{"formula": "Σ17(334) GB of Mo containing a monovacancy at the spacious Mo site", "xc": "PET-MAD (a learned potential)", "segregation energy normalised per defect [eV]": -2.60, "excess volume V_ex [Å]": 0.191}
{"formula": "C jump along CH2–Si(IV)–CH2, with CH2 substituted for O, in model D of the SiO2/Si(110) interface (around site 25, Si–O–Si bond angles 141° and 127°) strained by +0.3%", "xc": "PET-MAD (a learned potential)", "ΔE of the hop [eV]": 0.863, "activation barrier E_a for the diffusion jump [eV]": 5.02}
{"formula": "Al for Si in plane 1 (site 2, with 2 Ti and 2 Si as neighbours) at a contact of amorphous Ti0.50Si0.50 on Si, sample 10", "xc": "HSE06 + SOC", "bulk-to-site segregation energy [eV]": -1.41, "change in electron Schottky barrier height [eV]": 0.201}
{"formula": "Si hopping along Ge(for Si⁰)-Si²⁺-O at a rough Si(001)/SiO2 interface (entry 27: Si-Si 2.45 Å, Si-O-Si 142°) at +1.0% strain", "xc": "PET-MAD (a learned potential)", "formation energy with the atom's chemical potential taken in crystalline Si [eV]": 2.91, "ΔE of the hop [eV]": -0.583}
{"formula": "N hopping along O-Si⁴⁺-S(for O) in amorphous SiO2, model A (around 79: Si-O-Si 137° and 138°) at -3.0% strain", "xc": "r2SCAN (VASP, on a learned potential's structure)", "ΔE of the hop [eV]": -2.04, "activation barrier E_a for the diffusion jump [eV]": 1.59}
{"formula": "Sn-on-Si substitution with 5 Ti and 2 Si neighbours in the film of the a-Ti0.50Si0.50-on-Si contact (site 3, sample 23)", "xc": "PET-MAD (a learned potential, unrelaxed)", "bulk-to-site segregation energy [eV]": -0.352}
{"formula": "Ga_Si at the a-Ti0.50(Si,Ge)0.50/Si0.5Ge0.5 contact (sample 4, plane 3, site 1, neighbours: 3 Ge, 1 Si)", "xc": "r2SCAN (VASP, relaxed)", "bulk-to-site segregation energy [eV]": -0.569, "change in electron Schottky barrier height [eV]": 0.315, "volume expansion caused by the dopant [Å3]": -1.43}
{"formula": "In for Si in plane 3 (site 4, with 1 Ti and 4 Si as neighbours) at a contact of amorphous Ti0.50Si0.50 on Si, sample 23", "xc": "r²SCAN", "volume expansion caused by the dopant [Å3]": 7.95, "residual energy following removal of the dopant impurity [eV]": 0.00034, "absolute residual volume change after dopant removal [Å3]": 0.016}
{"formula": "Σ3 twist (110) grain boundary in Mo with O in hole 3 and O for its tight atom", "xc": "PET-MAD (a learned potential)", "segregation energy normalised per defect [eV]": -2.29, "interfacial energy of the grain boundary [J/m^2]": -2.83, "excess volume V_ex [Å]": 0.579}
{"formula": "oxygen chemisorbed on a one-atom-thick zinc overlayer on the (111) face of iridium", "xc": "r2SCAN (VASP)", "oxygen adsorption energy (θ = 1/4 ML) [eV]": -2.12, "E_ads(O) from 1/4 to 1/2 ML [eV]": -1.62, "O adsorption energy (θ = 1/2 → 1 ML) [eV]": 0.481, "ΔΦ at 1/4 ML [eV]": 0.68, "perpendicular O vibrational frequency at 1/4 ML [cm^-1]": 431}
{"formula": "As for Ge in the film (site 8, with 6 Ti and 1 Ge as neighbours) at a contact of amorphous Ti0.50(Si,Ge)0.50 on Si0.5Ge0.5, sample 9", "xc": "r²SCAN", "volume expansion caused by the dopant [Å3]": 2.88, "residual energy following removal of the dopant impurity [eV]": 2e-05, "absolute residual volume change after dopant removal [Å3]": 0.55}
{"formula": "Σ13(510) grain boundary in W with substitutional Cl at the loose site", "xc": "PET-MAD (a learned potential)", "segregation energy normalised per defect [eV]": -3.00, "excess volume V_ex [Å]": 1.16}
{"formula": "Ge hopping along O-Si⁴⁺-O at a Si(001)/SiO2 interface, model A (around 32: Si-O-Si 167° and 165°)", "xc": "PET-MAD (a learned potential)", "ΔE of the hop [eV]": 0.0532, "activation barrier E_a for the diffusion jump [eV]": 0.479}
{"formula": "sulfur hop along Sn–Se–Ge, with Sn substituted for Si¹⁺, Se for O and Ge for Si⁴⁺, in model C of the Si(111)/SiO2 interface (across site 30, Si–O–Si bond angle of 144°)", "xc": "r2SCAN (VASP, relaxed, arrangements: 3, test path: True)", "ΔE of the hop [eV]": 0.00780, "activation barrier E_a for the diffusion jump [eV]": 0.966}
{"formula": "W Σ7(123) GB with O and F interstitials at sites 1 and 3 respectively (3× supercell)", "xc": "PET-MAD (a learned potential)", "segregation energy normalised per defect [eV]": -3.14, "excess volume V_ex [Å]": 0.487}
{"formula": "Se substituting for Si in the film (site 5, 6 Ti and 2 Si neighbors) of the amorphous Ti0.50Si0.50/Si contact (wide sample 4)", "xc": "a tunnelling model on HSE06 + SOC", "log₁₀ of the contact resistance-area product in Ω·cm²": -9.22}
{"formula": "O2 on bare Au_ML/Nb(110) (ε = +8%)", "xc": "PET-MAD (a learned potential)", "E_a for O2 dissociation [eV]": 0.00, "adsorption energy of dissociatively adsorbed O2 [eV]": -4.51}
{"formula": "Σ5(310) boundary of copper with its most spacious atomic site left vacant in a cell enlarged by a factor of 2", "xc": "PET-MAD (a learned potential)", "segregation energy normalised per defect [eV]": 0.102, "interfacial energy of the grain boundary [J/m^2]": 1.46, "excess volume V_ex [Å]": 0.610}
{"formula": "a (10-13) grain boundary in Ru, second form, with S for its roomy atom and C for its tight atom", "xc": "PET-MAD (a learned potential)", "segregation energy normalised per defect [eV]": -0.108, "interfacial energy of the grain boundary [J/m^2]": 0.761, "excess volume V_ex [Å]": 1.17}
{"formula": "S for Si in plane 1 (site 1, with 3 Ti and 3 Si as neighbours) at a contact of amorphous Ti0.50Si0.50 on Si, wide sample 3", "xc": "PET-MAD (a learned potential, unrelaxed)", "bulk-to-site segregation energy [eV]": -0.782}
{"formula": "Ge hopping along Si⁰-Si³⁺-CH2(for O) at a Si(110)/SiO2 interface, model G (entry 7: Si-Si 2.42 Å, Si-O-Si 128°) at +4.0% strain", "xc": "PET-MAD (a learned potential)", "formation energy with the atom's chemical potential taken in crystalline Si [eV]": 1.89, "ΔE of the hop [eV]": 0.415}
{"formula": "As hopping along Si²⁺-O-Si⁴⁺ at a rough Si(001)/SiO2 interface (across 27: Si-O-Si 160°)", "xc": "PET-MAD (a learned potential)", "formation energy with the atom's chemical potential taken in crystalline Si [eV]": 3.82, "activation barrier E_a for the diffusion jump [eV]": 0.833}
{"formula": "substitutional B on Ge site 5 in plane 1 of the Si0.5Ge0.5/amorphous Ti0.50(Si,Ge)0.50 interface (4 Ti and 2 Ge neighbors, wide sample 9)", "xc": "a tunnelling model on r2SCAN (VASP, relaxed, force limit: 0.01, k points: 3)", "log₁₀ of the contact resistance-area product in Ω·cm²": -9.22}
{"formula": "Sb dopant occupying Si site 2 in plane 2 of an amorphous Ti0.50Si0.50 contact to Si (1 Ti and 4 Si nearest neighbors, sample 7)", "xc": "r2SCAN (VASP, relaxed)", "bulk-to-site segregation energy [eV]": -0.781, "change in electron Schottky barrier height [eV]": -0.185, "volume expansion caused by the dopant [Å3]": 9.56}